Computed values

transition-state theory with Eckart tunneling on ωB97M-V//ωB97X-D3(BJ) run on silyl-transfer reaction WO2Cl2 + SiH2Cl2 → WO2(SiHCl2)Cl + HCl in the gas phase (remark: not checked against measurements) finished: log10 of the rate constant in cm³ molecule⁻¹ s⁻¹ (100 °C, high-pressure limit) = -39.7, log10 of the rate constant in cm³ molecule⁻¹ s⁻¹ (200 °C, high-pressure limit) = -34.4, log10 of the rate constant in cm³ molecule⁻¹ s⁻¹ (300 °C, high-pressure limit) = -31.0, log10 of the rate constant in cm³ molecule⁻¹ s⁻¹ (400 °C, high-pressure limit) = -28.5
transition-state theory with Eckart tunneling on CCSD(T)//ωB97X-D3(BJ) run on metathesis reaction SiH3OCH3 + AlH3 → SiH4 + AlH2(CH3O) in the gas phase (remark: not checked against measurements; overstated, as the saddle lies below the reactants) finished: log10 of the rate constant in cm³ molecule⁻¹ s⁻¹ (100 °C, high-pressure limit) = -9.3, log10 of the rate constant in cm³ molecule⁻¹ s⁻¹ (200 °C, high-pressure limit) = -9.6, log10 of the rate constant in cm³ molecule⁻¹ s⁻¹ (300 °C, high-pressure limit) = -10.1, log10 of the rate constant in cm³ molecule⁻¹ s⁻¹ (400 °C, high-pressure limit) = -10.5
transition-state theory with Eckart tunneling on r²SCAN-D4//ωB97X-D3(BJ) run on metathesis reaction AlH2(C2H5) + SiH4 → AlH3 + SiH3CH2CH3 in the gas phase (remark: not checked against measurements) finished: log10 of the rate constant in cm³ molecule⁻¹ s⁻¹ (100 °C, high-pressure limit) = -24.6, log10 of the rate constant in cm³ molecule⁻¹ s⁻¹ (200 °C, high-pressure limit) = -22.3, log10 of the rate constant in cm³ molecule⁻¹ s⁻¹ (300 °C, high-pressure limit) = -20.8, log10 of the rate constant in cm³ molecule⁻¹ s⁻¹ (400 °C, high-pressure limit) = -19.7
transition-state theory with Eckart tunneling on PBE0-D3(BJ)//ωB97X-D3(BJ) run on bimolecular gas-phase insertion step SiF2 + MoOCl3 → MoO(SiClF2)Cl2 (remark: the same calculation in ωB97M-V missed its lab check on rates; in ωB97M-V at 300 °C it's limited by collisions, so only an upper bound; overstated, as the saddle lies below the reactants; may be far slower at low pressure) finished: log10 of the rate constant in cm³ molecule⁻¹ s⁻¹ (100 °C, high-pressure limit) = -9.5, log10 of the rate constant in cm³ molecule⁻¹ s⁻¹ (200 °C, high-pressure limit) = -9.5, log10 of the rate constant in cm³ molecule⁻¹ s⁻¹ (300 °C, high-pressure limit) = -9.4, log10 of the rate constant in cm³ molecule⁻¹ s⁻¹ (400 °C, high-pressure limit) = -9.4
transition-state theory with Eckart tunneling on ωB97M-V//ωB97X-D3(BJ) run on metathesis reaction MoO2I2 + Al(C2H5)3 → MoO2(C2H5)I + Al(C2H5)2I in the gas phase (remark: not checked against measurements; overstated, as the saddle lies below the reactants) finished: log10 of the rate constant in cm³ molecule⁻¹ s⁻¹ (100 °C, high-pressure limit) = -12.3, log10 of the rate constant in cm³ molecule⁻¹ s⁻¹ (200 °C, high-pressure limit) = -13.2, log10 of the rate constant in cm³ molecule⁻¹ s⁻¹ (300 °C, high-pressure limit) = -13.8, log10 of the rate constant in cm³ molecule⁻¹ s⁻¹ (400 °C, high-pressure limit) = -14.2
transition-state theory with Eckart tunneling on r²SCAN-D4//ωB97X-D3(BJ) run on gas-phase formation of SiH2F2 and HCl from SiH2ClF and HF by protonolysis (remark: the same calculation in ωB97M-V missed its lab check on rates) finished: log10 of the rate constant in cm³ molecule⁻¹ s⁻¹ (100 °C, high-pressure limit) = -24.6, log10 of the rate constant in cm³ molecule⁻¹ s⁻¹ (200 °C, high-pressure limit) = -22.1, log10 of the rate constant in cm³ molecule⁻¹ s⁻¹ (300 °C, high-pressure limit) = -20.5, log10 of the rate constant in cm³ molecule⁻¹ s⁻¹ (400 °C, high-pressure limit) = -19.3
transition-state theory with Eckart tunneling on ωB97M-V//ωB97X-D3(BJ) run on the gas-phase protolysis Rh(CH2CHCH2)(CO)2 + CH3SH → Rh(CH3S)(CO)2 + CH3CHCH2 (remark: this method missed its lab check on rates) finished: log10 of the rate constant in cm³ molecule⁻¹ s⁻¹ (100 °C, high-pressure limit) = -21.3, log10 of the rate constant in cm³ molecule⁻¹ s⁻¹ (200 °C, high-pressure limit) = -20.0, log10 of the rate constant in cm³ molecule⁻¹ s⁻¹ (300 °C, high-pressure limit) = -19.0, log10 of the rate constant in cm³ molecule⁻¹ s⁻¹ (400 °C, high-pressure limit) = -18.4
transition-state theory with Eckart tunneling on PW6B95-D3(BJ)//ωB97X-D3(BJ) run on metathesis reaction HfHCl3 + SiH4 → HfH2Cl2 + SiH3Cl in the gas phase (remark: not checked against measurements) finished: log10 of the rate constant in cm³ molecule⁻¹ s⁻¹ (100 °C, high-pressure limit) = -27.1, log10 of the rate constant in cm³ molecule⁻¹ s⁻¹ (200 °C, high-pressure limit) = -24.2, log10 of the rate constant in cm³ molecule⁻¹ s⁻¹ (300 °C, high-pressure limit) = -22.3, log10 of the rate constant in cm³ molecule⁻¹ s⁻¹ (400 °C, high-pressure limit) = -21.0